LiAgIn2Se3S (space group P1) | LDA (remark: doubtful: it includes the strain energy of another functional's geometry) | energy of mixing from LiAgIn2S4 and LiAgIn2Se4 in the I-4 structure 1.284 meV/atom